Computed values

With rVV10, we obtain for ZrHf2S3Se3 (P3m1) an energy of formation of -1.49 eV per atom. With DFT (PBEsol), we obtain for strontium trisulfide (Pc) an energy of formation of -1.09 eV per atom.